| Crystal | Symmetry | Case | Method | Remark | Lowest optically allowed excitonic transition energy [eV] |
|---|---|---|---|---|---|
| M'-YTaO4 | P2/c, #13 | +1% equibiaxial strain in (100) | HSE06+BSE | doubtful: the result may have an error that comes from the set-up or the analysis | 5.440 |
| cubic ZnO2 | - | ε_biax = +1% in the (110) plane, all other strains zero | G0W0+BSE | doubtful: the k-points may have missed a band edge, or a crossing of bands | 4.477 |